## orthorhombic NiIrFeNb in Pmmm
GGA-PBEsol results
orbital part of the moment on the most strongly magnetic element: 0.069 Bohr magnetons

## tetragonal Zn4Pt5Fe in P4/mmm
rVV10 results
orbital part of the moment on the most strongly magnetic element: 0.085 Bohr magnetons
Hill-averaged Poisson ratio: 0.337
aggregate compressional wave velocity VP: 4.195 km/s
transverse sound velocity vt of the polycrystalline aggregate: 2.082 km/s
Debye temperature from elastic wave velocities: 283.1 K

## VMnIrNi in Pmmm
r²SCAN results
remark: doubtful
orbital part of the moment on the most strongly magnetic element: 0.031 Bohr magnetons
Hill-averaged Poisson ratio: 0.290
aggregate compressional wave velocity VP: 5.269 km/s
transverse sound velocity vt of the polycrystalline aggregate: 2.865 km/s
Debye temperature from elastic wave velocities: 407.0 K

## tetragonal Mn2Zr2CSn2 in I4/mmm, cell parameters taken from Mn2Zr2CGe2
r²SCAN results
remark: doubtful
orbital part of the moment on the most strongly magnetic element: 0.005 Bohr magnetons

## tetragonal Ni2PtFe in P4/mmm
GGA-PBEsol results
orbital part of the moment on the most strongly magnetic element: 0.074 Bohr magnetons
Hill-averaged Poisson ratio: 0.301
aggregate compressional wave velocity VP: 5.420 km/s
transverse sound velocity vt of the polycrystalline aggregate: 2.893 km/s
Debye temperature from elastic wave velocities: 420.9 K

## rhombohedral InCo2Fe2 in R-3m
LDA results
orbital part of the moment on the most strongly magnetic element: 0.059 Bohr magnetons
Hill-averaged Poisson ratio: 0.344
aggregate compressional wave velocity VP: 5.561 km/s
transverse sound velocity vt of the polycrystalline aggregate: 2.710 km/s
Debye temperature from elastic wave velocities: 395.8 K

## trigonal Al2Ir3Mn in P-3m1
GGA-PBEsol results
orbital part of the moment on the most strongly magnetic element: 0.077 Bohr magnetons
Hill-averaged Poisson ratio: 0.292
aggregate compressional wave velocity VP: 5.393 km/s
transverse sound velocity vt of the polycrystalline aggregate: 2.922 km/s
Debye temperature from elastic wave velocities: 408.5 K

## tetragonal In2Co2Ir2ZrHf in P-4m2
LDA results
orbital part of the moment on the most strongly magnetic element: 0.026 Bohr magnetons
Hill-averaged Poisson ratio: 0.370
aggregate compressional wave velocity VP: 4.573 km/s
transverse sound velocity vt of the polycrystalline aggregate: 2.078 km/s
Debye temperature from elastic wave velocities: 279.6 K

## tetragonal MnFe2B2 in P4/mbm
LDA results
orbital part of the moment on the most strongly magnetic element: 0.034 Bohr magnetons
Hill-averaged Poisson ratio: 0.312
aggregate compressional wave velocity VP: 7.686 km/s
transverse sound velocity vt of the polycrystalline aggregate: 4.018 km/s
Debye temperature from elastic wave velocities: 667.1 K

## tetragonal TiCoMnSi2 in I-4m2
LDA results
orbital part of the moment on the most strongly magnetic element: 0.028 Bohr magnetons
Hill-averaged Poisson ratio: 0.355
aggregate compressional wave velocity VP: 6.952 km/s
transverse sound velocity vt of the polycrystalline aggregate: 3.299 km/s
Debye temperature from elastic wave velocities: 475.4 K

## L12 Pt3Fe in Pm-3m, ε_biax = -1.6% in the (001) plane
LDA results
remark: not the ground state
orbital part of the moment on the most strongly magnetic element: 0.113 Bohr magnetons
strain energy Es: 8.367 meV atom⁻¹
average in-plane stress (tensile positive): -6.162 GPa

## rhombohedral MnAgS2 in R3m
GGA-PBEsol results
orbital part of the moment on the most strongly magnetic element: 0.014 Bohr magnetons